crystal & space group & theory & result \\
\hline
Cs3ZnH5 & I4/mcm & r²SCAN & rms displacement at 298 K (Cs, c) 0.183 Å; rms displacement at 298 K (Cs, perpendicular to c) 0.185 Å; rms displacement at 298 K (Zn, c) 0.141 Å; rms displacement at 298 K (Zn, perpendicular to c) 0.160 Å; rms displacement at 298 K (H, c) 0.230 Å; rms displacement at 298 K (H, perpendicular to c) 0.234 Å \\
Ag2Cu2O3 & I41/amd & r²SCAN & rms displacement at 298 K (Ag, c) 0.135 Å; rms displacement at 298 K (Ag, perpendicular to c) 0.134 Å; rms displacement at 298 K (Cu, c) 0.090 Å; rms displacement at 298 K (Cu, perpendicular to c) 0.099 Å; rms displacement at 298 K (O, c) 0.094 Å; rms displacement at 298 K (O, perpendicular to c) 0.115 Å \\
BeK4P2 & R-3m, no. 166 & r2SCAN+rVV10 & rms displacement at 298 K (K, c) 0.196 Å; rms displacement at 298 K (K, perpendicular to c) 0.163 Å; rms displacement at 298 K (Be, c) 0.136 Å; rms displacement at 298 K (Be, perpendicular to c) 0.132 Å; rms displacement at 298 K (P, c) 0.132 Å; rms displacement at 298 K (P, perpendicular to c) 0.155 Å \\
GaMnLa2O6 & P21/c, no. 14 & r2SCAN+U & rms displacement at 298 K (Ga, a) 0.062 Å; rms displacement at 298 K (Ga, b) 0.063 Å; rms displacement at 298 K (Ga, c) 0.058 Å; rms displacement at 298 K (O, a) 0.081 Å; rms displacement at 298 K (O, b) 0.086 Å; rms displacement at 298 K (O, c) 0.084 Å \\
CsSr2Cl5 & Immm & r2SCAN+rVV10 & rms displacement at 298 K (Cs, a) 0.176 Å; rms displacement at 298 K (Cs, b) 0.163 Å; rms displacement at 298 K (Cs, c) 0.158 Å; rms displacement at 298 K (Sr, a) 0.122 Å; rms displacement at 298 K (Sr, b) 0.114 Å; rms displacement at 298 K (Sr, c) 0.116 Å \\
ordered SrBr1.6Cl0.4 & P4/n, no. 85 & r2SCAN+rVV10 & rms displacement at 298 K (Sr, c) 0.123 Å; rms displacement at 298 K (Sr, perpendicular to c) 0.118 Å; rms displacement at 298 K (Br, c) 0.137 Å; rms displacement at 298 K (Br, perpendicular to c) 0.127 Å; rms displacement at 298 K (Cl, c) 0.117 Å; rms displacement at 298 K (Cl, perpendicular to c) 0.120 Å \\
C2H2O4Pb & P212121, no. 19 & r2SCAN+rVV10 & rms displacement at 298 K (Pb, a) 0.123 Å; rms displacement at 298 K (Pb, b) 0.130 Å; rms displacement at 298 K (Pb, c) 0.118 Å; rms displacement at 298 K (H, a) 0.243 Å; rms displacement at 298 K (H, b) 0.195 Å; rms displacement at 298 K (H, c) 0.248 Å \\
TiFeLaCaO6 & Pc, no. 7 & r2SCAN+U & rms displacement at 298 K (Ca, a) 0.083 Å; rms displacement at 298 K (Ca, b) 0.085 Å; rms displacement at 298 K (Ca, c) 0.087 Å; rms displacement at 298 K (La, a) 0.074 Å; rms displacement at 298 K (La, b) 0.076 Å; rms displacement at 298 K (La, c) 0.073 Å \\
Ag3As2O8 & P21/c, no. 14 & r²SCAN & rms displacement at 298 K (O, a) 0.110 Å; rms displacement at 298 K (O, b) 0.124 Å; rms displacement at 298 K (O, c) 0.131 Å \\
scheelite-type ReAgO4 & - & r²SCAN & rms displacement at 298 K (Ag, c) 0.131 Å; rms displacement at 298 K (Ag, perpendicular to c) 0.138 Å; rms displacement at 298 K (Re, c) 0.123 Å; rms displacement at 298 K (Re, perpendicular to c) 0.109 Å; rms displacement at 298 K (O, c) 0.146 Å; rms displacement at 298 K (O, perpendicular to c) 0.135 Å \\
Pd3Sr2O8 & C2/m, no. 12 & r²SCAN & rms displacement at 298 K (Sr, a) 0.081 Å; rms displacement at 298 K (Sr, b) 0.083 Å; rms displacement at 298 K (Sr, c) 0.084 Å; rms displacement at 298 K (Pd, a) 0.072 Å; rms displacement at 298 K (Pd, b) 0.063 Å; rms displacement at 298 K (Pd, c) 0.062 Å \\
Al2CuIr & Cmme, no. 67 & r²SCAN & rms displacement at 298 K (Ir, a) 0.062 Å; rms displacement at 298 K (Ir, b) 0.055 Å; rms displacement at 298 K (Ir, c) 0.055 Å; rms displacement at 298 K (Cu, a) 0.074 Å; rms displacement at 298 K (Cu, b) 0.075 Å; rms displacement at 298 K (Cu, c) 0.079 Å \\